Ga2BaO4 in Ama2 by r2SCAN -> strongest infrared line wavenumber 681 cm-1, infrared intensity I_IR of the strongest IR-active phonon 457 km/mol, total infrared intensity 3905 km/mol, highest infrared-active longitudinal optical mode frequency 812 cm-1
Ni3K2S4 in Fddd by r2SCAN -> strongest infrared line wavenumber 109 cm-1, infrared intensity I_IR of the strongest IR-active phonon 124 km/mol, total infrared intensity 501 km/mol, highest infrared-active longitudinal optical mode frequency 367 cm-1
yuanjiangite (SnAu), Au 4f, reference: gold, in space group 225 by r2SCAN -> Fermi-level-referenced binding energy (BE) 84.83 eV, core-level shift (CLS) 0.83 eV, core-level shift in the initial-state approximation 0.84 eV, relaxation contribution to the binding energy shift -0.02 eV
YPS in Pnma by r2SCAN+SOC (remark: The undoped crystal's own electrons and holes change the coefficient by 10 μV/K or more up to 10¹⁹ per cm³ at 600 K and up to 10²⁰ at 900 K, and the second set's often at heavier doping and lower temperature too. Those values, of which some even have their sign reversed, hang on the gap, and on giving electrons and holes the same relaxation time. r2SCAN usually makes a gap too narrow. HSE06 gives these bands a gap of 0.89 eV) -> S_a (undoped, 300 K) -759 uV/K, S_a (undoped, 600 K) -443 uV/K, S_a (undoped, 900 K) -331 uV/K, undoped b-axis Seebeck coefficient at 300 K -285 uV/K, undoped b-axis Seebeck coefficient at 600 K -143 uV/K, undoped b-axis Seebeck coefficient at 900 K -95 uV/K